Simulation summary

DFT (r2SCAN) gives BaCa4Cd (space group P4/mmm, No. 123) (+3% biaxial strain parallel to (001)) a cell parameter a of 4.108 angstrom, a length of lattice vector c of 14.97 angstrom, a ρ of 2.695 g/cm3, a ⟨dNN⟩ of 3.683 angstrom, a minimum distance from Cd to its nearest neighbors of 3.392 angstrom and a distance from cadmium to the furthest atom in its first coordination sphere of 3.392 angstrom. hybrid DFT (HSE06) gives NbWTiO9 (space group P3m1, No. 156) a highest spin magnetic moment among all atomic sites of 0.981 Bohr magnetons. LAK predicts that Tl2AgRhH6 (space group P-3m1, No. 164) has an atomic volume of 15.5 Å³/atom. DFT (r2SCAN) gives MgHg2O3 (space group P3m1, No. 156) a ρ of 8.500 g/cm3, a ⟨dNN⟩ of 2.078 angstrom, a cell parameter a of 3.421 angstrom, a length of lattice vector c of 9.127 angstrom and an avg. NN distance at the Hg site (4 neighbors) of 2.255 angstrom. DFT (LDA) gives AsNO (space group Cc) an atomic volume of 14.3 Å³/atom. vdW-DF3-opt2 gives SnBi3 (space group Pmm2, No. 25) a ΔHf of 0.04 eV/atom. optB88-vdW predicts that Mg2Ge3S3Se2 (space group R-3m) has a hole effective mass (harmonic mean over directions) of 0.375 m0. DFT (r2SCAN) gives Au3InAl2 (space group P4/mmm) an atomic volume of 18.0 Å³/atom. hybrid DFT (HSE06) predicts that Ag3AuTeSe (space group R3, No. 146) (+1.6% biaxial strain parallel to (0001)) has a computed bandgap energy of 1.10 eV. DFT-PBEsol gives Hf2MnRh (space group P4/mmm, No. 123) (+0.8% [110] uniaxial strain) an atomic volume of 16.0 Å³/atom. DFT (r2SCAN) predicts that Be4CdSSe4 (space group Imm2, No. 44) has a ρ of 4.432 g/cm3, a ⟨dNN⟩ of 2.225 angstrom, a cell parameter a of 3.723 angstrom, a lattice constant b of 18.69 angstrom, a length of lattice vector c of 5.347 angstrom and an avg. NN distance at the Be site (4 neighbors) of 2.241 angstrom. DFT (LDA) gives TiAu2 (space group I4/mmm, No. 139) (+2.4% biaxial (100) strain at constant perpendicular cell length) a net magnetic moment μ of 0.11 μ_B/atom.